Ce3Ni3Sb4 in I-43d was studied in r²SCAN+rVV10, where its enthalpy of formation equals -0.95 eV atom⁻¹.

CaYNi<sub>4</sub>Si<sub>4</sub> in P4/mmm was studied in r2SCAN, where its enthalpy of formation equals -0.76 eV atom⁻¹.

ZnBeS<sub>2</sub> in Pmn2<sub>1</sub> was studied in r2SCAN, where its enthalpy of formation equals -1.06 eV atom⁻¹.

Within r2SCAN, Zr<sub>3</sub>Os<sub>2</sub>Cd<sub>2</sub> in I4/mmm is found to have an enthalpy of formation of -0.39 eV atom⁻¹.

Within r²SCAN+rVV10, Ca<sub>7</sub>Mg<sub>2</sub>Sb<sub>2</sub>Te<sub>6</sub> in P-3m1 is found to have an enthalpy of formation of -1.58 eV atom⁻¹.

Ti13Sn8N7 in R-3m was studied in r2SCAN, where its enthalpy of formation equals -1.09 eV atom⁻¹.

NaCuHfSe3 in P21/m was studied in r2SCAN, where its enthalpy of formation equals -1.23 eV atom⁻¹.

Within r2SCAN, CrRh2Te4 in C2/m is found to have an enthalpy of formation of -0.43 eV atom⁻¹.

Ca<sub>4</sub>La<sub>5</sub>Ge<sub>10</sub> in Cmmm was studied in r2SCAN, where its enthalpy of formation equals -0.82 eV atom⁻¹.

NiThN<sub>2</sub> in I4/mcm was studied in r2SCAN, where its enthalpy of formation equals -1.07 eV atom⁻¹.

Within r2SCAN, Pa<sub>2</sub>Ni<sub>8</sub>CuSi in Pmmm is found to have an enthalpy of formation of -0.46 eV atom⁻¹.

Li7Zr4N7 in P3m1 was studied in r2SCAN, where its enthalpy of formation equals -1.21 eV atom⁻¹.

CdGe11Te12 in P3m1 was studied in r²SCAN+D4, where its enthalpy of formation equals -0.07 eV atom⁻¹.

BaLa<sub>6</sub>Hf<sub>14</sub>N<sub>21</sub> in P-3 was studied in r2SCAN, where its enthalpy of formation equals -1.80 eV atom⁻¹.

KSi<sub>3</sub>As<sub>2</sub>P in Pbam was studied in r2SCAN, where its enthalpy of formation equals -0.34 eV atom⁻¹.

La<sub>2</sub>Rh<sub>2</sub>Au in Cmmm was studied in r2SCAN, where its enthalpy of formation equals -0.80 eV atom⁻¹.

Within r²SCAN+rVV10, Ti6Sn4W3MoO32 in P1 is found to have an enthalpy of formation of -2.60 eV atom⁻¹.

Sr<sub>16</sub>AuHf<sub>7</sub>O<sub>32</sub> in P2/m was studied in PBE0, where its enthalpy of formation equals -3.05 eV atom⁻¹.

Cs<sub>2</sub>C<sub>13</sub>As<sub>3</sub> in P-3 was studied in r²SCAN+rVV10, where its enthalpy of formation equals -0.10 eV atom⁻¹.

Within r2SCAN, Pb<sub>2</sub>Pd<sub>2</sub>O<sub>7</sub> in Fd-3m is found to have an enthalpy of formation of -0.76 eV atom⁻¹.

Zn<sub>28</sub>PdO<sub>30</sub> in P31m was studied in r2SCAN, where its enthalpy of formation equals -1.53 eV atom⁻¹.

Within r2SCAN, Fe<sub>4</sub>Co<sub>3</sub>Ru in R-3m is found to have an enthalpy of formation of -0.14 eV atom⁻¹.

Within PBEsol, Zr2PdPt6Au in C2/m is found to have an enthalpy of formation of -0.86 eV atom⁻¹.

CdBe<sub>3</sub>Se<sub>4</sub> in I-42m was studied in r²SCAN+rVV10, where its enthalpy of formation equals -0.84 eV atom⁻¹.